Relaxed structures from a DFT study of interstitial Na near the interface of amorphous SiO2 on amorphous InGaZnO4

They can include metastable forms and reference structures, such as a clean host or a free molecule. Learned potentials proposed many of the starting structures, and made any amorphous part.

A periodic cell (Ga20In20NaO150Si35Zn20, net moment 1 μB), relaxed in r2SCAN:
246
Lattice="11 0 0 0 11 0 0 0 26.3236" pbc="T T T"
O 4.794 10.398 -0.002
O 9.836 0.511 0.141
O 7.612 9.997 0.118
Si 9.278 10.024 0.079
O 6.804 1.912 0.396
O 1.498 7.558 0.494
Zn 8.922 2.098 0.606
O 4.671 3.708 0.575
Zn 0.451 5.817 0.634
O 2.172 2.585 0.749
O 2.114 10.601 0.748
Ga 6.306 0.198 0.75
In 5.361 5.803 0.919
O 9.548 6.044 1.014
O 6.628 7.469 1.135
O 9.923 9.056 1.214
In 8.591 7.532 1.991
Ga 0.874 8.673 1.998
Zn 2.965 3.936 2.058
In 1.938 1.05 2.244
O 9.049 3.195 2.163
O 1.042 4.766 2.228
O 6.084 10.78 2.492
O 4.284 5.402 2.68
O 2.672 8.456 2.838
Zn 4.666 9.365 2.76
Ga 10.672 3.624 2.882
O 10.895 7.461 3.125
O 0.74 10.257 3.123
O 5.997 2.853 3.164
O 0.417 2.009 3.299
O 3.536 10.921 3.32
O 3.124 2.544 3.47
Zn 7.855 2.491 3.49
O 8.132 8.545 3.743
Ga 5.565 4.527 3.794
Zn 3.64 6.993 3.752
O 7.028 5.648 3.921
Zn 7.404 10.296 3.915
In 5.044 1.217 4.032
Zn 0.753 5.909 3.997
Ga 2.251 9.859 4.162
O 8.56 0.832 4.251
O 5.116 8.197 4.28
O 10.337 4.514 4.524
In 10.645 0.62 4.679
Zn 6.81 7.396 4.938
In 9.93 8.196 4.856
O 2.412 6.139 4.951
Ga 2.57 2.23 5.218
O 6.134 10.878 5.295
O 1.767 0.572 5.383
In 8.381 4.938 5.423
O 4.769 4.593 5.457
O 7.276 3.141 5.584
O 2.665 9.018 5.713
O 10.644 9.844 5.793
O 4.274 1.911 5.939
O 8.589 6.954 5.921
Zn 5.003 9.308 5.995
O 0.194 6.986 6.115
O 10.117 1.858 6.336
O 1.865 3.579 6.3
Ga 3.166 4.998 6.306
In 7.931 1.246 6.39
Zn 10.867 3.655 6.369
Ga 1.895 7.539 6.528
Ga 5.628 3.501 6.746
O 6.199 7.933 6.954
O 9.449 4.761 7.322
In 1.986 10.495 7.258
O 8.187 10.473 7.434
O 3.034 6.411 7.458
Ga 9.998 6.621 7.532
O 6.138 1.821 7.64
O 4.233 10.148 7.6
Ga 4.505 0.966 7.691
O 6.597 4.905 7.663
Zn 10.05 9.821 7.665
O 4.005 3.918 7.918
Ga 7.517 8.817 7.89
O 2.738 1.279 8.195
O 1.561 8.62 8.18
O 9.218 8.123 8.323
Zn 10.362 1.661 8.374
Zn 5.64 6.597 8.368
O 0.323 0 8.488
O 8.489 2.212 8.479
Ga 2.393 3.048 8.467
Ga 7.96 4.025 8.618
O 0.554 3.251 8.771
O 0.36 6.152 8.796
Ga 6.813 1.466 9.441
In 2.275 6.967 9.413
O 4.344 7.63 9.51
O 6.833 9.105 9.595
O 5.021 0.719 9.716
Ga 10.767 4.673 9.68
In 4.75 9.613 9.754
O 6.619 3.302 9.945
Zn 4.836 4.119 9.853
O 8.931 4.901 9.951
Zn 0.924 9.658 9.993
O 3.127 3.043 10.262
O 6.26 6.094 10.438
O 3.462 5.565 10.6
O 2.832 10.126 10.757
O 7.666 0.701 10.889
In 8.362 9.619 10.891
O 10.307 10.334 10.866
In 3.139 1.133 10.991
O 1.371 8.012 11.099
Ga 7.909 5.853 11.227
O 0.523 4.979 11.345
Ga 4.76 6.739 11.326
O 9.761 2.533 11.431
Zn 2.351 4.271 11.544
O 8.95 7.306 11.668
Ga 10.566 0.908 11.821
In 7.729 2.687 11.819
O 1.263 1.612 11.977
O 4.747 8.507 12.051
O 5.7 2.521 12.374
In 0.12 6.916 12.352
Zn 10.562 3.845 12.631
O 7.595 4.663 12.608
In 2.677 8.941 12.726
O 7.555 9.478 12.814
O 3.591 1.12 13.078
O 4.551 5.733 13.097
O 9.914 0.074 13.41
O 2.166 6.877 13.405
O 2.438 4.177 13.479
Ga 5.743 9.21 13.525
Zn 7.898 0.228 13.648
Si 5.096 1.546 13.557
Zn 8.491 7.907 13.551
O 5.92 0.143 13.673
O 10.216 5.511 13.659
O 10.384 8.403 13.698
O 1.355 10.172 13.769
In 5.938 4.233 13.906
Si 3.095 5.636 13.907
In 1.885 2.04 14
O 8.2 2.113 14.014
Si 10.816 9.9 14.141
O 10.842 2.7 14.166
O 6.631 7.774 14.415
O 4.062 9.227 14.511
O 5.081 2.543 14.805
Si 9.443 2.557 14.984
Si 9.734 5.463 15.199
O 8.633 6.657 15.431
O 3.39 5.663 15.502
O 9.067 4.036 15.551
O 6.328 5.315 15.552
Si 6.98 6.744 15.633
O 10.347 10.038 15.706
O 2.076 2.036 15.989
O 0.013 5.701 16.146
Si 4.032 9.703 16.074
O 9.691 1.558 16.23
O 5.358 10.601 16.289
O 2.723 10.533 16.505
O 7.878 10.756 16.5
Si 9.48 0.012 16.652
Si 3.567 5.132 17.023
Si 2.459 1.016 17.143
O 4.373 3.757 17.079
O 6.626 7.42 17.059
O 4.183 8.467 17.094
Si 6.491 0.197 17.245
O 6.306 1.799 17.388
Si 0.555 5.526 17.641
O 2.07 4.966 17.653
Si 4.955 2.538 17.932
Si 5.227 7.516 17.873
O 3.783 1.425 18.009
O 4.422 6.128 17.986
O 1.276 0.931 18.25
O 9.921 10.762 18.182
O 0.533 7.014 18.301
O 10.569 4.564 18.505
O 6.431 10.565 18.741
Si 10.91 0.712 19.043
O 10.073 2.074 19.295
O 5.682 8.103 19.327
O 5.357 3.096 19.413
O 2.556 8.172 19.611
Si 1.139 7.393 19.73
Si 10.333 3.585 19.765
Si 5.834 9.626 19.898
O 4.317 10.007 20.357
O 0.236 0.029 20.473
O 3.117 3.968 20.455
O 1.384 6.041 20.564
O 0.137 8.378 20.55
O 0.644 3.536 20.7
Si 4.706 3.849 20.664
O 9.102 4.098 20.711
O 5.227 5.378 20.848
Si 3.308 8.864 20.875
Si 1.783 4.579 21.096
O 6.709 9.761 21.246
Si 0.582 9.725 21.334
O 4.036 7.691 21.738
O 2.149 9.606 21.742
O 5.001 3.026 22.025
Si 5.005 6.433 22.05
Si 8.828 3.931 22.295
O 6.486 6.958 22.385
O 7.579 2.956 22.563
O 1.924 4.741 22.694
O 8.923 7.971 22.786
O 10.803 9.855 22.752
Si 6.704 10.329 22.779
O 6.053 0.805 22.866
Si 6.117 2.405 23.004
O 10.182 3.425 23.023
O 8.508 5.365 23.034
O 8.292 10.531 23.134
Si 7.842 6.845 23.208
O 4.374 5.617 23.327
Si 9.392 9.393 23.393
O 6.022 9.325 23.818
Si 2.908 5.169 23.888
O 5.775 2.85 24.524
Si 10.604 3.506 24.592
O 2.336 6.492 24.645
Na 0.507 0.088 24.733
O 0.792 2.402 24.817
O 2.972 3.842 24.835
O 7.593 6.948 24.812
O 9.73 9.336 24.976
O 2.983 1.018 25.074
O 2.799 9.201 25.079
O 10.949 4.987 25.168
O 9.201 3.195 25.368
Si 2.309 2.495 25.469
In 6.162 8.453 25.642
In 8.705 5.289 25.666
Si 2.715 7.668 25.702
Si 3.215 10.583 25.897
Si 5.98 3.21 26.093
O 4.256 7.34 26.192
O 6.866 4.581 26.266

A periodic cell (Ga20In20NaO150Si35Zn20, charge +1), relaxed in r2SCAN:
246
Lattice="11 0 0 0 11 0 0 0 26.3236" pbc="T T T"
O 6.701 4.554 0.049
Na 1.152 5 0.134
Si 8.969 9.851 0.14
O 6.576 1.885 0.403
O 4.46 3.703 0.536
O 1.469 7.605 0.459
Ga 6.161 0.143 0.648
Zn 8.858 1.975 0.624
O 1.974 2.484 0.718
O 9.436 0.228 0.774
In 5.097 5.78 0.785
O 2.111 10.386 0.813
Zn 10.602 7.22 1.112
O 9.243 8.613 1.149
O 9.233 5.916 1.243
O 6.109 7.589 1.224
Ga 1.585 8.807 1.981
O 9.195 3.137 2.143
Zn 3.038 3.845 2.111
In 2.03 1 2.234
In 7.892 7.203 2.193
O 1.218 4.655 2.348
O 6.215 10.731 2.427
O 4.393 5.363 2.706
Zn 4.947 9.241 2.711
O 3.159 8.391 2.804
Ga 10.808 3.557 2.892
O 0.346 7.531 2.964
O 6.137 2.842 3.139
O 1.013 10.192 3.174
O 3.709 10.905 3.27
O 0.561 1.952 3.374
O 3.26 2.466 3.461
Zn 7.995 2.455 3.453
Ga 5.721 4.519 3.745
O 7.182 5.703 3.791
O 8.224 8.51 3.782
Zn 7.575 10.303 3.841
Zn 0.995 5.847 3.929
Zn 3.924 6.947 3.887
In 5.193 1.191 4.001
O 8.687 0.831 4.269
Ga 2.497 9.974 4.287
O 5.367 8.167 4.376
O 10.472 4.498 4.508
In 10.14 8.139 4.627
In 10.766 0.596 4.713
O 2.593 6.13 4.97
Ga 2.712 2.205 5.221
Zn 7.01 7.44 5.152
O 6.304 10.878 5.262
O 1.931 0.527 5.436
O 4.949 4.616 5.427
In 8.55 4.904 5.367
O 7.415 3.162 5.541
O 2.875 8.979 5.723
O 10.678 9.784 5.688
O 8.799 6.906 5.82
O 4.423 1.901 5.913
O 0.346 6.995 6.003
Zn 5.187 9.334 6.026
O 10.246 1.845 6.344
O 2.006 3.57 6.269
Ga 3.335 4.978 6.323
In 8.054 1.242 6.382
Zn 0.007 3.642 6.387
Ga 2.042 7.505 6.497
Ga 5.78 3.517 6.731
O 6.378 7.955 7.041
O 9.579 4.759 7.287
In 2.181 10.462 7.332
Ga 10.14 6.623 7.43
O 3.18 6.402 7.462
O 8.328 10.512 7.495
O 6.281 1.841 7.615
O 6.725 4.924 7.646
Zn 10.2 9.783 7.581
O 4.39 10.169 7.608
Ga 4.645 0.995 7.71
O 4.134 3.905 7.888
Ga 7.675 8.864 7.984
O 1.654 8.591 8.121
O 2.867 1.296 8.183
O 9.366 8.105 8.252
Zn 10.474 1.635 8.386
Zn 5.764 6.621 8.429
O 0.446 10.972 8.446
O 8.614 2.232 8.473
Ga 2.504 3.06 8.458
Ga 8.075 4.042 8.614
O 0.659 3.259 8.737
O 0.496 6.139 8.703
Ga 6.951 1.482 9.433
In 2.372 6.988 9.398
O 4.431 7.674 9.518
Ga 10.861 4.704 9.634
O 5.144 0.743 9.696
O 6.961 9.106 9.667
In 4.878 9.639 9.823
O 6.729 3.316 9.929
Zn 4.946 4.128 9.877
O 9.029 4.967 9.916
Zn 0.987 9.687 10.008
O 3.225 3.066 10.245
O 6.315 6.093 10.429
O 3.543 5.582 10.576
O 2.911 10.159 10.732
O 10.376 10.4 10.825
O 7.748 0.717 10.904
In 3.202 1.163 10.992
In 8.455 9.65 10.998
O 1.435 8.039 11.068
Ga 7.98 5.869 11.215
O 0.597 5.015 11.304
Ga 4.82 6.757 11.34
O 9.81 2.58 11.402
Zn 2.422 4.294 11.525
O 8.989 7.344 11.663
Ga 10.615 0.96 11.813
In 7.78 2.69 11.848
O 1.319 1.66 11.948
O 4.809 8.538 12.046
O 5.731 2.539 12.348
In 0.179 6.941 12.334
Zn 10.631 3.877 12.601
O 7.63 4.685 12.587
In 2.724 8.97 12.738
O 7.615 9.486 12.895
O 3.626 1.135 13.07
O 4.588 5.753 13.088
O 9.941 0.096 13.366
O 2.209 6.897 13.381
Si 5.133 1.566 13.542
O 2.472 4.196 13.455
O 5.949 0.158 13.646
O 10.239 5.536 13.613
Zn 8.535 7.888 13.588
Ga 5.776 9.224 13.559
Zn 7.926 0.233 13.742
O 10.436 8.428 13.656
O 1.38 10.214 13.745
In 5.978 4.252 13.903
Si 3.129 5.651 13.901
In 1.919 2.054 13.997
O 8.229 2.127 13.999
O 10.871 2.712 14.132
Si 10.84 9.928 14.114
O 6.619 7.764 14.42
O 4.071 9.239 14.504
O 5.121 2.563 14.787
Si 9.479 2.573 14.964
Si 9.757 5.478 15.157
O 8.648 6.674 15.384
O 9.089 4.054 15.509
O 3.411 5.661 15.493
O 6.364 5.305 15.56
Si 6.991 6.745 15.64
O 10.314 10.048 15.66
O 2.068 2.018 15.981
O 0.038 5.71 16.094
Si 4.028 9.711 16.076
O 9.709 1.562 16.2
O 5.338 10.64 16.251
O 2.701 10.513 16.505
O 7.853 10.802 16.468
Si 9.465 0.021 16.631
Si 3.555 5.131 17.026
Si 2.425 0.997 17.148
O 4.343 3.745 17.09
O 6.646 7.41 17.07
O 4.218 8.476 17.087
Si 6.461 0.21 17.243
O 6.272 1.807 17.425
O 2.049 4.984 17.634
Si 0.526 5.524 17.611
Si 5.239 7.507 17.879
O 3.745 1.406 18.015
Si 4.909 2.529 17.961
O 4.423 6.124 17.974
O 1.227 0.926 18.235
O 9.897 10.735 18.151
O 0.467 7.007 18.267
O 10.515 4.545 18.43
O 6.368 10.529 18.711
Si 10.858 0.703 19.034
O 9.983 2.055 19.217
O 5.675 8.076 19.343
O 5.27 3.074 19.456
O 2.489 8.121 19.601
Si 10.216 3.571 19.688
Si 1.04 7.399 19.709
Si 5.781 9.61 19.897
O 2.994 4.023 20.355
O 4.253 9.948 20.355
O 0.169 0.047 20.472
O 0.042 8.407 20.485
O 0.511 3.516 20.643
O 8.964 4.091 20.606
O 1.223 6.043 20.567
Si 4.557 3.822 20.677
O 5.144 5.317 20.932
Si 3.216 8.826 20.873
Si 1.643 4.565 21.022
O 6.663 9.811 21.23
Si 0.476 9.726 21.334
O 2.051 9.572 21.721
O 3.915 7.638 21.753
O 4.697 2.96 22.047
Si 4.876 6.389 22.106
Si 8.613 3.917 22.176
O 7.275 3.055 22.397
O 6.329 6.925 22.526
O 1.78 4.629 22.629
O 10.661 9.796 22.713
Si 6.593 10.339 22.776
O 5.934 0.818 22.898
O 9.868 3.211 22.92
O 8.773 7.973 22.946
Si 5.906 2.417 22.974
O 8.393 5.347 22.956
O 8.152 10.518 23.224
Si 7.731 6.795 23.282
O 4.183 5.567 23.367
Si 9.307 9.424 23.472
O 5.794 9.322 23.721
Si 2.715 5.058 23.838
O 5.628 2.914 24.506
Si 10.277 3.311 24.48
O 2.055 6.356 24.624
O 0.526 2.316 24.807
O 2.677 3.774 24.862
O 7.445 6.829 24.904
O 2.671 9.133 24.945
O 10.542 4.84 24.987
O 2.807 0.933 25.084
O 9.656 9.398 25.056
O 8.918 2.981 25.343
Si 2.033 2.348 25.419
Si 2.56 7.613 25.523
In 5.962 8.419 25.51
In 8.599 5.152 25.756
Si 3.059 10.482 25.804
O 4.098 7.221 25.938
Si 5.813 3.186 26.09
O 7.327 9.938 26.193
O 4.633 10.324 26.266

A periodic cell (Ga20In20NaO150Si35Zn20, charge +1), relaxed in r2SCAN:
246
Lattice="11 0 0 0 11 0 0 0 26.3236" pbc="T T T"
O 4.802 10.378 0.014
O 9.842 0.518 0.137
O 7.625 9.987 0.129
Si 9.294 10.029 0.068
O 6.806 1.908 0.408
O 1.518 7.546 0.512
Zn 8.929 2.103 0.606
O 4.689 3.728 0.58
Zn 0.451 5.817 0.635
Ga 6.317 0.19 0.749
O 2.201 2.577 0.755
O 2.129 10.578 0.768
In 5.384 5.798 0.914
O 9.543 6.052 0.999
O 6.637 7.468 1.134
O 9.946 9.064 1.205
In 8.608 7.554 1.958
Ga 0.9 8.68 1.992
Zn 2.975 3.935 2.059
In 1.947 1.048 2.244
O 9.055 3.185 2.174
O 1.044 4.759 2.228
O 6.089 10.773 2.492
O 4.305 5.407 2.676
O 2.702 8.462 2.843
Zn 4.664 9.374 2.772
Ga 10.679 3.618 2.887
O 10.915 7.462 3.114
O 0.753 10.252 3.125
O 6.001 2.843 3.163
O 0.426 2.003 3.299
O 3.541 10.93 3.329
O 3.13 2.548 3.474
Zn 7.861 2.488 3.498
O 8.146 8.545 3.712
Ga 5.568 4.515 3.794
Zn 3.652 6.992 3.761
O 7.03 5.632 3.917
Zn 7.411 10.291 3.915
In 5.052 1.213 4.039
Zn 0.757 5.905 3.999
Ga 2.257 9.864 4.171
O 8.565 0.826 4.255
O 5.134 8.192 4.277
O 10.337 4.512 4.522
In 10.653 0.619 4.68
In 9.938 8.189 4.838
O 2.421 6.128 4.941
Zn 6.823 7.391 4.927
Ga 2.58 2.224 5.223
O 6.136 10.865 5.288
O 1.775 0.564 5.386
In 8.381 4.934 5.428
O 4.775 4.588 5.454
O 7.287 3.134 5.569
O 2.677 9.01 5.711
O 10.641 9.836 5.774
O 4.286 1.909 5.937
O 8.59 6.954 5.883
Zn 5.013 9.3 6.003
O 0.2 6.981 6.097
O 10.129 1.859 6.332
O 1.871 3.579 6.287
Ga 3.172 4.995 6.306
In 7.95 1.254 6.399
Zn 10.877 3.656 6.378
Ga 1.897 7.538 6.528
Ga 5.63 3.499 6.748
O 6.215 7.933 6.956
O 9.458 4.768 7.306
In 2.006 10.489 7.266
O 8.204 10.467 7.41
O 3.035 6.41 7.451
Ga 10.018 6.614 7.527
O 6.149 1.821 7.633
O 6.614 4.905 7.642
O 4.241 10.146 7.6
Ga 4.516 0.963 7.701
Zn 10.067 9.812 7.655
O 4.011 3.918 7.912
Ga 7.528 8.823 7.894
O 2.744 1.285 8.177
O 1.555 8.615 8.166
O 9.229 8.115 8.293
Zn 10.371 1.657 8.381
Zn 5.662 6.603 8.381
O 8.499 2.218 8.468
Ga 2.4 3.048 8.47
O 0.332 10.996 8.476
Ga 7.962 4.027 8.622
O 0.559 3.255 8.757
O 0.378 6.142 8.78
Ga 6.814 1.476 9.441
In 2.284 6.974 9.411
O 4.349 7.637 9.502
O 6.851 9.116 9.597
O 5.024 0.723 9.705
Ga 10.774 4.675 9.682
In 4.764 9.614 9.777
O 6.624 3.31 9.935
Zn 4.838 4.118 9.867
O 8.939 4.923 9.931
Zn 0.923 9.668 10.006
O 3.13 3.044 10.258
O 6.264 6.101 10.423
O 3.471 5.566 10.589
O 2.835 10.134 10.748
O 7.667 0.707 10.877
In 8.363 9.634 10.921
O 10.304 10.358 10.853
In 3.136 1.139 11.003
O 1.374 8.017 11.088
Ga 7.914 5.86 11.222
O 0.528 4.987 11.34
Ga 4.766 6.741 11.328
O 9.759 2.547 11.419
Zn 2.355 4.277 11.543
O 8.946 7.319 11.663
Ga 10.565 0.924 11.829
In 7.729 2.676 11.835
O 1.263 1.627 11.973
O 4.756 8.519 12.037
O 5.694 2.524 12.358
In 0.127 6.925 12.355
Zn 10.558 3.858 12.629
O 7.594 4.665 12.592
In 2.684 8.947 12.734
O 7.564 9.488 12.838
O 3.589 1.125 13.079
O 4.556 5.741 13.085
O 9.909 0.08 13.405
O 2.174 6.885 13.394
O 2.443 4.185 13.472
Ga 5.745 9.215 13.531
Si 5.096 1.554 13.55
Zn 8.495 7.905 13.561
O 5.919 0.15 13.664
Zn 7.897 0.224 13.717
O 10.217 5.524 13.655
O 10.389 8.413 13.69
O 1.354 10.185 13.751
In 5.944 4.241 13.908
Si 3.102 5.643 13.903
In 1.885 2.053 14.005
O 8.199 2.121 14.015
Si 10.819 9.909 14.137
O 10.839 2.705 14.155
O 6.62 7.767 14.403
O 4.061 9.232 14.504
O 5.087 2.552 14.795
Si 9.445 2.569 14.984
Si 9.735 5.477 15.198
O 8.631 6.672 15.419
O 9.067 4.049 15.543
O 3.4 5.666 15.495
O 6.335 5.316 15.553
Si 6.976 6.751 15.632
O 10.353 10.049 15.701
O 2.076 2.05 15.989
O 0.012 5.712 16.147
Si 4.029 9.709 16.071
O 9.696 1.569 16.226
O 5.361 10.6 16.279
O 2.722 10.546 16.491
O 7.879 10.771 16.47
Si 9.483 0.023 16.647
Si 3.57 5.133 17.019
Si 2.456 1.025 17.141
O 4.379 3.76 17.075
O 6.62 7.432 17.052
O 4.176 8.474 17.091
Si 6.494 0.199 17.236
O 6.303 1.8 17.383
O 2.071 4.961 17.642
Si 0.559 5.529 17.641
Si 4.955 2.54 17.931
Si 5.222 7.522 17.87
O 3.78 1.43 18.007
O 4.42 6.133 17.98
O 1.267 0.937 18.24
O 9.909 10.774 18.179
O 0.547 7.014 18.303
O 10.571 4.57 18.508
O 6.445 10.56 18.73
Si 10.904 0.72 19.041
O 10.07 2.082 19.302
O 5.68 8.107 19.325
O 5.36 3.095 19.412
O 2.567 8.178 19.613
Si 1.153 7.392 19.733
Si 10.333 3.593 19.769
Si 5.839 9.63 19.892
O 4.324 10.018 20.354
O 0.235 0.029 20.466
O 3.118 3.947 20.469
O 1.408 6.042 20.569
O 0.147 8.373 20.553
O 0.641 3.543 20.707
Si 4.71 3.848 20.663
O 9.107 4.112 20.725
O 5.214 5.383 20.842
Si 3.316 8.875 20.875
Si 1.789 4.576 21.1
O 6.71 9.765 21.246
Si 0.588 9.727 21.325
O 4.045 7.705 21.746
O 2.154 9.617 21.741
O 5.023 3.036 22.029
Si 5.005 6.438 22.044
Si 8.839 3.929 22.305
O 6.493 6.95 22.378
O 7.6 2.945 22.578
O 1.928 4.737 22.703
O 10.803 9.856 22.743
O 8.93 7.961 22.791
Si 6.702 10.328 22.778
O 6.054 0.805 22.884
Si 6.131 2.405 23.008
O 10.197 3.428 23.034
O 8.51 5.355 23.074
O 8.29 10.522 23.141
Si 7.841 6.843 23.208
O 4.382 5.622 23.33
Si 9.396 9.389 23.385
O 6.018 9.323 23.82
Si 2.922 5.155 23.889
O 5.792 2.858 24.531
Si 10.618 3.505 24.599
Na 0.511 0.102 24.669
O 2.351 6.465 24.675
O 0.802 2.401 24.834
O 2.993 3.824 24.834
O 7.583 6.954 24.814
O 9.741 9.337 24.971
O 2.987 0.999 25.089
O 2.813 9.182 25.093
O 10.957 4.988 25.18
O 9.212 3.199 25.376
Si 2.324 2.484 25.472
In 8.715 5.293 25.637
In 6.17 8.453 25.636
Si 2.732 7.651 25.713
Si 3.222 10.565 25.908
Si 5.996 3.213 26.097
O 4.276 7.331 26.206
O 6.891 4.578 26.285

A periodic cell (Ga20In20NaO150Si35Zn20, charge +1), relaxed in HSE06:
246
Lattice="11 0 0 0 11 0 0 0 26.3236" pbc="T T T"
Si 9.272 10.032 0.041
O 9.812 0.52 0.086
O 7.605 9.988 0.117
O 6.78 1.912 0.409
O 1.524 7.555 0.523
Zn 8.91 2.107 0.571
O 4.679 3.744 0.562
Zn 0.424 5.838 0.635
Ga 6.29 0.189 0.731
O 2.198 2.568 0.748
O 2.152 10.584 0.782
In 5.368 5.799 0.907
O 9.516 6.076 0.998
O 6.635 7.454 1.093
O 9.924 9.084 1.186
In 8.588 7.597 1.916
Ga 0.925 8.684 2.004
Zn 2.961 3.929 2.059
In 1.946 1.047 2.245
O 9.058 3.164 2.161
O 1.022 4.752 2.217
O 6.066 10.767 2.473
O 4.308 5.405 2.673
Zn 4.644 9.385 2.798
Ga 10.671 3.604 2.88
O 2.709 8.472 2.86
O 10.93 7.474 3.109
O 0.758 10.255 3.113
O 5.98 2.832 3.191
O 0.411 1.986 3.286
O 3.526 10.941 3.358
O 3.101 2.543 3.474
Zn 7.847 2.49 3.478
O 8.142 8.55 3.681
Ga 5.547 4.505 3.808
Zn 3.644 6.99 3.775
O 7.009 5.607 3.931
Zn 7.405 10.303 3.896
Zn 0.751 5.899 3.983
In 5.041 1.206 4.051
Ga 2.238 9.877 4.188
O 8.549 0.84 4.26
O 5.128 8.189 4.292
O 10.325 4.504 4.509
In 10.633 0.627 4.673
In 9.924 8.175 4.811
O 2.406 6.126 4.947
Zn 6.822 7.385 4.902
Ga 2.564 2.21 5.222
O 6.127 10.862 5.272
O 1.744 0.558 5.394
In 8.384 4.936 5.412
O 4.75 4.576 5.465
O 7.282 3.153 5.588
O 2.639 9.013 5.722
O 10.588 9.837 5.723
O 8.579 6.949 5.842
O 4.263 1.892 5.927
Zn 5.03 9.302 6.014
O 0.182 7 6.1
O 10.114 1.86 6.326
O 1.855 3.573 6.269
Ga 3.145 4.986 6.311
In 7.944 1.276 6.397
Zn 10.864 3.657 6.375
Ga 1.878 7.537 6.539
Ga 5.625 3.516 6.759
O 6.226 7.95 6.98
O 9.444 4.787 7.296
In 1.996 10.486 7.275
O 8.191 10.496 7.406
O 2.99 6.393 7.46
Ga 10.014 6.621 7.525
O 6.125 1.833 7.625
Zn 10.051 9.822 7.607
O 4.23 10.154 7.596
Ga 4.496 0.972 7.687
O 6.589 4.906 7.672
O 3.982 3.9 7.914
Ga 7.526 8.857 7.903
O 2.726 1.28 8.154
O 1.561 8.619 8.181
O 9.217 8.126 8.258
Zn 10.357 1.657 8.376
Zn 5.693 6.63 8.414
O 8.478 2.231 8.458
Ga 2.382 3.029 8.485
O 0.311 10.984 8.464
Ga 7.949 4.031 8.625
O 0.547 3.263 8.754
O 0.364 6.156 8.79
Ga 6.78 1.498 9.432
In 2.282 6.979 9.417
O 4.34 7.649 9.515
O 6.845 9.155 9.601
O 5.002 0.726 9.695
Ga 10.771 4.685 9.681
In 4.742 9.626 9.754
O 6.607 3.318 9.942
Zn 4.81 4.096 9.853
O 8.937 4.905 9.934
Zn 0.905 9.66 10.019
O 3.103 3.019 10.269
O 6.285 6.147 10.437
O 3.484 5.563 10.581
O 2.839 10.137 10.763
O 7.646 0.737 10.854
In 8.334 9.707 10.924
O 10.287 10.373 10.867
In 3.138 1.13 11.047
O 1.373 8.003 11.102
Ga 7.923 5.848 11.228
O 0.522 4.98 11.342
Ga 4.77 6.741 11.331
O 9.759 2.519 11.456
Zn 2.356 4.292 11.542
O 8.969 7.281 11.685
In 7.733 2.663 11.841
Ga 10.576 0.91 11.88
O 1.274 1.601 12.02
O 4.742 8.5 12.066
O 5.712 2.508 12.368
In 0.118 6.915 12.365
Zn 10.557 3.847 12.641
O 7.588 4.644 12.584
In 2.685 8.918 12.747
O 7.557 9.493 12.827
O 3.603 1.151 13.105
O 4.561 5.724 13.086
O 9.919 0.048 13.437
O 2.183 6.867 13.395
O 2.454 4.181 13.473
Zn 8.495 7.907 13.547
Ga 5.745 9.208 13.541
Si 5.118 1.555 13.566
O 5.923 0.145 13.686
O 10.229 5.506 13.671
O 10.388 8.388 13.712
Zn 7.901 0.206 13.777
O 1.357 10.129 13.767
In 5.958 4.244 13.908
Si 3.113 5.634 13.908
In 1.905 2.082 14.028
O 8.225 2.105 14.024
O 10.854 2.695 14.17
Si 10.827 9.876 14.163
O 6.654 7.788 14.429
O 4.074 9.229 14.521
O 5.126 2.562 14.799
Si 9.462 2.554 14.995
Si 9.746 5.46 15.21
O 8.646 6.651 15.436
O 6.342 5.329 15.538
O 3.406 5.651 15.497
O 9.084 4.03 15.556
Si 7 6.75 15.642
O 10.354 10.024 15.723
O 2.087 2.017 16.002
Si 4.046 9.699 16.085
O 9.714 1.548 16.231
O 0.021 5.697 16.156
O 5.37 10.599 16.298
O 2.738 10.524 16.517
O 7.884 10.779 16.483
Si 9.491 0.009 16.661
Si 3.579 5.13 17.023
O 4.375 3.751 17.086
O 6.645 7.414 17.068
O 4.206 8.46 17.093
Si 2.465 1.001 17.157
Si 6.499 0.199 17.254
O 6.3 1.795 17.409
O 2.082 4.973 17.647
Si 0.566 5.523 17.647
Si 4.949 2.534 17.945
Si 5.245 7.509 17.874
O 3.78 1.422 18.022
O 4.438 6.125 17.975
O 9.912 10.763 18.192
O 1.275 0.908 18.252
O 0.535 7.006 18.309
O 10.585 4.557 18.509
O 6.453 10.552 18.739
Si 10.912 0.705 19.048
O 10.088 2.071 19.299
O 5.692 8.1 19.327
O 5.341 3.092 19.425
O 2.553 8.172 19.61
Si 1.144 7.385 19.734
Si 10.335 3.582 19.765
Si 5.837 9.622 19.892
O 4.319 10.002 20.343
O 0.232 0.019 20.475
O 3.105 3.939 20.504
O 1.404 6.036 20.565
O 0.142 8.364 20.555
O 0.63 3.544 20.719
Si 4.697 3.838 20.678
O 9.097 4.089 20.705
O 5.201 5.372 20.848
Si 3.308 8.866 20.865
Si 1.774 4.577 21.114
O 6.699 9.769 21.245
Si 0.586 9.715 21.325
O 4.032 7.696 21.734
O 2.151 9.61 21.735
O 5.021 3.024 22.035
Si 4.986 6.431 22.041
Si 8.828 3.925 22.285
O 6.468 6.946 22.38
O 7.596 2.938 22.566
O 1.897 4.757 22.713
O 10.801 9.837 22.741
O 8.911 7.957 22.766
Si 6.707 10.33 22.773
O 6.059 0.803 22.896
Si 6.134 2.401 23.009
O 10.181 3.435 23.025
O 8.494 5.355 23.024
O 8.297 10.522 23.113
Si 7.831 6.833 23.183
O 4.352 5.624 23.323
Si 9.385 9.376 23.366
O 6.037 9.323 23.816
Si 2.901 5.159 23.893
O 5.801 2.864 24.528
Na 0.462 0.154 24.611
Si 10.594 3.535 24.589
O 2.343 6.461 24.695
O 0.773 2.432 24.841
O 2.973 3.821 24.825
O 7.583 6.938 24.789
O 9.707 9.32 24.952
O 2.935 0.997 25.069
O 2.796 9.183 25.094
O 10.919 5.016 25.171
O 9.191 3.231 25.363
Si 2.298 2.487 25.466
In 8.694 5.308 25.648
In 6.169 8.444 25.614
Si 2.728 7.657 25.717
Si 3.205 10.573 25.893
Si 5.986 3.221 26.093
O 4.272 7.337 26.2
O 6.878 4.583 26.291
O 4.789 10.402 26.293
